First-principles data

orthorhombic Ni1 Pt2 Si3 Ti3 (space group Imm2, no. 44), V<sub>Pt</sub><sup>×</sup>, 36-atom supercell
functional: DFT (r2SCAN)
mean outward shift of the defect site's first shell of neighbours: -0.136 Å
largest shift of a host atom: 0.329 Å